Calculated properties

crystal  symmetry  case  theory  result
MoZrTi2O8  P422  1.5 GPa  PBEsol+DMFT  largest lasting magnetic moment of any d shell in the paramagnetic regime 1.793 μB; largest equal-time local magnetic moment of any d shell 2.148 μB
FeNb2Ga2  P4/mbm  -  PBEsol+DMFT  largest lasting magnetic moment of any d shell in the paramagnetic regime 2.059 μB; largest equal-time local magnetic moment of any d shell 2.450 μB
Hf2NbTe6  C2/m  -  PBEsol+DMFT  largest lasting magnetic moment of any d shell in the paramagnetic regime 0.356 μB; largest equal-time local magnetic moment of any d shell 1.789 μB; quasiparticle mass renormalization 1.149
VMnPd6  P4/mmm  -  PBEsol+DMFT  largest lasting magnetic moment of any d shell in the paramagnetic regime 4.066 μB; largest equal-time local magnetic moment of any d shell 4.143 μB
MgFePd6  Cmcm  -  PBEsol+DMFT  largest lasting magnetic moment of any d shell in the paramagnetic regime 2.938 μB; largest equal-time local magnetic moment of any d shell 3.043 μB
Sc2Ti2BiSb  I4mm  -  PBEsol+DMFT  largest lasting magnetic moment of any d shell in the paramagnetic regime 0.479 μB; largest equal-time local magnetic moment of any d shell 1.730 μB; quasiparticle mass renormalization 1.331
HfZrIr2Co2Cd2  P-4m2  on the lattice of HfZrIr2Co2In2  PBEsol+DMFT  largest lasting magnetic moment of any d shell in the paramagnetic regime 0.309 μB; largest equal-time local magnetic moment of any d shell 1.466 μB; quasiparticle mass renormalization 1.545
BaSrNiSbO6  F-43m  under biaxial strain of -2% in the (001) plane  PBEsol+DMFT  largest lasting magnetic moment of any d shell in the paramagnetic regime 0.709 μB; largest equal-time local magnetic moment of any d shell 1.367 μB; quasiparticle mass renormalization 2.770
Ta3PdPt2  P4/mmm  -  PBEsol+DMFT  largest lasting magnetic moment of any d shell in the paramagnetic regime 0.013 μB; largest equal-time local magnetic moment of any d shell 0.835 μB; quasiparticle mass renormalization 1.006
Ni3In2Bi  P6/mmm  P6/mmm ordered phase, 67% dissimilar pairs  PBEsol+DMFT  largest lasting magnetic moment of any d shell in the paramagnetic regime 0.063 μB; largest equal-time local magnetic moment of any d shell 0.965 μB; quasiparticle mass renormalization 1.285
Sn2NbSe2Te4  P3m1  -  PBEsol+DMFT  largest lasting magnetic moment of any d shell in the paramagnetic regime 0.278 μB; largest equal-time local magnetic moment of any d shell 1.791 μB; quasiparticle mass renormalization 1.128
Sc3HfCo4  Pmmm  +0.75% biaxial strain in the (001) plane  PBEsol+DMFT  largest lasting magnetic moment of any d shell in the paramagnetic regime 0.287 μB; largest equal-time local magnetic moment of any d shell 1.429 μB; quasiparticle mass renormalization 1.517